| Compound | Space group | Case | Method | Result |
|---|---|---|---|---|
| ordered VSe0.5S0.5 | No. 59 | biaxial ε∥ = -1.6%, (010) plane | PBE | density of states within about 0.2 eV of the Fermi level 0.832 states/eV per atom |
| Ga2PBr | No. 160 | - | PBEsol+D3 | formation energy -0.30 eV/atom |